Computed values

compound & space group & functional & average volume per atom [Å³ per atom] \\
\hline
InTlCs2I4 & P2/m & PET-OMat-S (machine-learned potential) & 52 \\
Cs2SeF2Br3Cl & Fmm2 & r2SCAN+D3(BJ)-ATM & 31 \\